DFT results

1. m-zirconia, Sc_Zr-F_O pair, charge +1, spin 1/2, on the O site with 3 Zr at a mean 2.09 Å, about C1 symmetry, nucleus: Zr with 7 O at 2.04 to 2.26 Å, 2.26 Å from the atom with the most spin: r2SCAN on HSE06 geometries quadrupole coupling eQVzz/h of ⁹¹Zr -35.6 MHz, net spin on the atom (in its Voronoi cell) -0.014 electrons
2. HZO [Pc, #7], F_O-C_O pair, polar orthorhombic phase, Hf and Zr in alternate (001) planes, charge -2, spin 1/2, on the O site with 1 Hf and 2 Zr at a mean 2.11 Å and the O site with 2 Hf and 2 Zr at a mean 2.19 Å, about C1 symmetry, nucleus: Zr with 7 O at 2.08 to 2.22 Å, 3.31 Å from the atom with the most spin: hybrid DFT (HSE06) (remark: not checked against measurements) quadrupole coupling eQVzz/h of ⁹¹Zr 13.5 MHz, field-gradient asymmetry η 0.43